{"compound": "C8H12N2O4S2Zn", "space_group": "P21", "method": "r2SCAN+rVV10", "theoretical minimum direct band gap [eV]": 4.36}
{"compound": "bismuth(III) oxide", "space_group": "P1", "method": "DFT (r2SCAN)", "theoretical minimum direct band gap [eV]": 2.12, "bandgap calculated with spin–orbit coupling (SOC) [eV]": 1.79, "measured": "Bi2O3 (β): band gap = 2.75 eV (powder, particles about 150 nm); Bi2O3 (β, tetragonal, P-421c): band gap = 2.58 eV"}
{"compound": "Cl8 Ga2 Na1 Rb1", "space_group": "R-3", "method": "hybrid DFT (HSE06)", "theoretical minimum direct band gap [eV]": 6.08, "bandgap calculated with spin–orbit coupling (SOC) [eV]": 6.04}
{"compound": "K2SrCdBi2", "space_group": "Pmc21", "method": "hybrid DFT (HSE06)", "theoretical minimum direct band gap [eV]": 0.22, "bandgap calculated with spin–orbit coupling (SOC) [eV]": 0.00}
{"compound": "Er(IO3)3", "space_group": "P21/c", "method": "hybrid DFT (HSE06)", "remark": "4f levels left out", "theoretical minimum direct band gap [eV]": 5.16, "bandgap calculated with spin–orbit coupling (SOC) [eV]": 5.06, "theoretical lowest direct bandgap including spin-orbit interaction [eV]": 5.06}
{"compound": "O4 Ra1 Re1", "space_group": "I41/a", "method": "hybrid DFT (HSE06)", "theoretical minimum direct band gap [eV]": 2.18}
{"compound": "Cu1 P1 S4", "space_group": "C2/c", "method": "hybrid DFT (HSE06)", "theoretical minimum direct band gap [eV]": 1.80, "bandgap calculated with spin–orbit coupling (SOC) [eV]": 1.71}
{"compound": "F6 Hg1 Mg1 Pb1", "space_group": "P-31c", "method": "hybrid DFT (HSE06)", "theoretical minimum direct band gap [eV]": 4.69, "bandgap calculated with spin–orbit coupling (SOC) [eV]": 4.28, "theoretical lowest direct bandgap including spin-orbit interaction [eV]": 4.60}
{"compound": "AgCd(SO4)2", "space_group": "C2/m", "method": "hybrid DFT (HSE06)", "theoretical minimum direct band gap [eV]": 1.78}
{"compound": "Cs1 F13 Sb4", "space_group": "I-4", "method": "hybrid DFT (HSE06)", "theoretical minimum direct band gap [eV]": 6.31, "bandgap calculated with spin–orbit coupling (SOC) [eV]": 6.00, "theoretical lowest direct bandgap including spin-orbit interaction [eV]": 6.27}
{"compound": "F6 K2 Rb1 V1", "space_group": "P21/c", "method": "r2SCAN+U", "theoretical minimum direct band gap [eV]": 1.94}
{"compound": "RbCr3O5", "space_group": "C2/m", "method": "hybrid DFT (HSE06)", "theoretical minimum direct band gap [eV]": 4.18}
{"compound": "Cl6 Ir1 Tl1", "space_group": "R-3m", "method": "hybrid DFT (HSE06)", "theoretical minimum direct band gap [eV]": 2.02, "bandgap calculated with spin–orbit coupling (SOC) [eV]": 1.70, "theoretical lowest direct bandgap including spin-orbit interaction [eV]": 1.70}
{"compound": "Ba1 Ge1 O4 Sr1", "space_group": "P21/m", "method": "hybrid DFT (HSE06)", "theoretical minimum direct band gap [eV]": 5.49, "bandgap calculated with spin–orbit coupling (SOC) [eV]": 5.50}
{"compound": "Er1 Na2 Pr1 Te4", "space_group": "P2/m", "method": "hybrid DFT (HSE06)", "remark": "4f levels left out", "theoretical minimum direct band gap [eV]": 1.72, "bandgap calculated with spin–orbit coupling (SOC) [eV]": 1.43, "theoretical lowest direct bandgap including spin-orbit interaction [eV]": 1.43}
{"compound": "RaTc2O8", "space_group": "C2/m", "method": "hybrid DFT (HSE06)", "theoretical minimum direct band gap [eV]": 4.79, "bandgap calculated with spin–orbit coupling (SOC) [eV]": 4.65, "theoretical lowest direct bandgap including spin-orbit interaction [eV]": 4.79}
{"compound": "C13H13N3O4", "space_group": "Pc", "method": "hybrid DFT (HSE06)", "theoretical minimum direct band gap [eV]": 2.84, "bandgap calculated with spin–orbit coupling (SOC) [eV]": 2.78}
{"compound": "Br4 H2 Tm1 Y1", "space_group": "P-6m2", "method": "hybrid DFT (HSE06)", "remark": "4f levels left out", "theoretical minimum direct band gap [eV]": 4.67}
{"compound": "Ca1 Po2 Sr1", "space_group": "R-3m", "method": "hybrid DFT (HSE06)", "theoretical minimum direct band gap [eV]": 2.40, "bandgap calculated with spin–orbit coupling (SOC) [eV]": 1.27, "theoretical lowest direct bandgap including spin-orbit interaction [eV]": 1.58}
{"compound": "sodium thioantimonate", "space_group": "I-43m", "method": "DFT (r2SCAN)", "theoretical minimum direct band gap [eV]": 2.43, "bandgap calculated with spin–orbit coupling (SOC) [eV]": 2.42}
{"compound": "Ag1 Hf3 K3 S8", "space_group": "R-3m", "method": "hybrid DFT (HSE06)", "theoretical minimum direct band gap [eV]": 1.07, "bandgap calculated with spin–orbit coupling (SOC) [eV]": 0.98, "theoretical lowest direct bandgap including spin-orbit interaction [eV]": 1.07}
{"compound": "tin(II) bromide iodide", "space_group": "P3m1", "method": "hybrid DFT (HSE06)", "theoretical minimum direct band gap [eV]": 2.58, "bandgap calculated with spin–orbit coupling (SOC) [eV]": 2.41, "theoretical lowest direct bandgap including spin-orbit interaction [eV]": 2.41}
{"compound": "Ba6 Bi3 P1", "space_group": "P21/c", "method": "hybrid DFT (HSE06)", "theoretical minimum direct band gap [eV]": 0.97, "bandgap calculated with spin–orbit coupling (SOC) [eV]": 0.64, "theoretical lowest direct bandgap including spin-orbit interaction [eV]": 0.66}
{"compound": "H2 K1 S2 Tl1", "space_group": "I4/m", "method": "hybrid DFT (HSE06)", "theoretical minimum direct band gap [eV]": 2.75, "bandgap calculated with spin–orbit coupling (SOC) [eV]": 2.48, "theoretical lowest direct bandgap including spin-orbit interaction [eV]": 2.49}
{"compound": "Ag2FeGaO4", "space_group": "P-3m1", "method": "hybrid DFT (HSE06)", "theoretical minimum direct band gap [eV]": 2.29}
{"compound": "Bi1 Li1 O1 Sr2", "space_group": "P4/mmm", "method": "hybrid DFT (HSE06)", "theoretical minimum direct band gap [eV]": 0.48, "bandgap calculated with spin–orbit coupling (SOC) [eV]": 0.10, "theoretical lowest direct bandgap including spin-orbit interaction [eV]": 0.10}
{"compound": "Al1 Fe1 O4 Sr1", "space_group": "I-4", "method": "hybrid DFT (HSE06)", "theoretical minimum direct band gap [eV]": 4.34}
{"compound": "Cr1 Rb1 S2", "space_group": "R-3m", "method": "hybrid DFT (HSE06)", "theoretical minimum direct band gap [eV]": 2.79}
{"compound": "Cl4 Hg1 Pa1", "space_group": "Imma", "method": "r2SCAN+rVV10", "theoretical minimum direct band gap [eV]": 0.90, "bandgap calculated with spin–orbit coupling (SOC) [eV]": 0.73}
{"compound": "gadolinium iodide", "space_group": "R-3", "method": "r2SCAN+rVV10", "theoretical minimum direct band gap [eV]": 2.56, "bandgap calculated with spin–orbit coupling (SOC) [eV]": 2.06}
{"compound": "Ge1 Si1", "space_group": "P-3m1", "method": "hybrid DFT (HSE06)", "theoretical minimum direct band gap [eV]": 0.76, "bandgap calculated with spin–orbit coupling (SOC) [eV]": 0.66, "measured": "Si0.5Ge0.5 (alloy, amorphous): optical gap = 1.45 eV (film, hydrogenated a-Si,Ge:H, about 50 at.% Ge, glow discharge, Tauc plot)"}
{"compound": "Co1 O4 Ta1", "space_group": "P2/c", "method": "hybrid DFT (HSE06)", "theoretical minimum direct band gap [eV]": 3.32, "bandgap calculated with spin–orbit coupling (SOC) [eV]": 3.21}